* SiHI₂ on the Si-terminated (110) surface of Mo₃Si precovered with 17.0 O/nm², lateral cell area: 1.35 nm²: rev-vdW-DF2 (remark: the surface itself rearranges; the layer rearranges into a lower form than its reference; the layer has a lower arrangement that the search missed; the search may have missed a lower arrangement of the layer; may include a further rebuilding of the surface) shortest bond from adsorbate Si to surface Si 2.35 Å, d(I–Si) in the adsorbate 2.46 Å, d(Si–H) in the adsorbate 1.49 Å